First-principles data

| Crystal | Symmetry | System | Theory | Surface energy γ [J m-2] |
|---|---|---|---|---|
| monoclinic Y5Fe2 | C2/c | (0 0 1) surface, t_film = 10.3 Å | MACE-MPA-0 (machine-learned potential) | 0.97 |